Computed values

SnGe (space group Fmmm) (+0.75% shear strain between [010] and [100]) was studied in PBE, where its avg. NN distance rNN equals 2.729 Å, its shortest Ge–neighbor distance in the first coordination shell equals 2.598 Å and its maximum first-shell bond length around germanium equals 2.860 Å.
Within PBE, a 2D sheet of HfSnS4 is found to have an avg. NN distance rNN of 2.562 Å, a thickness d from the bottommost to the topmost atom of 2.927 Å, a lattice parameter a of 3.661 Å, a unit cell dimension b of 6.432 Å and a mean bond length between the Hf site and its 6 nearest neighbours of 2.568 Å.
ordered Sn0.5Ge0.5O (space group P4/nmm, No. 129) ([110] axis strained by +3%, remaining dimensions unchanged) was studied in rev-vdW-DF2, where its avg. NN distance rNN equals 2.181 Å, its shortest Sn–neighbor distance in the first coordination shell equals 2.234 Å and its maximum first-shell bond length around tin equals 2.234 Å.
Within PBE, W3AlMo2N6 (space group Cm, No. 8) (+0.75% shear deformation between [001] and [010]) is found to have an avg. NN distance rNN of 2.098 Å, a shortest W–neighbor distance in the first coordination shell of 2.105 Å and a maximum first-shell bond length around tungsten of 2.274 Å.
Within PBEsol, NaMo6Se8 (space group R-3, No. 148) (+2.4% (0001) biaxial strain, out-of-plane dimension fixed) is found to have an avg. NN distance rNN of 2.546 Å, a shortest Mo–neighbor distance in the first coordination shell of 2.512 Å and a maximum first-shell bond length around molybdenum of 2.723 Å.
ScTiInC (space group P-6m2) (+1.8% shear strain between [0001] and [11-20]) was studied in PBEsol, where its avg. NN distance rNN equals 2.386 Å, its shortest Ti–neighbor distance in the first coordination shell equals 2.108 Å and its maximum first-shell bond length around titanium equals 2.112 Å.
Mo4S3Se2Te3 (space group Pm) (+3% biaxial strain in the (001) plane, other dimensions held) was studied in PBE+D3(BJ), where its avg. NN distance rNN equals 2.513 Å, its shortest S–neighbor distance in the first coordination shell equals 2.400 Å and its maximum first-shell bond length around sulfur equals 2.446 Å.
A 2D sheet of indium monosulfide (InS) (at the lattice parameters of InSe) was studied in PBEsol, where its avg. NN distance rNN equals 2.539 Å, its thickness d from the bottommost to the topmost atom equals 3.009 Å and its mean bond length between the S site and its 3 nearest neighbours equals 2.547 Å.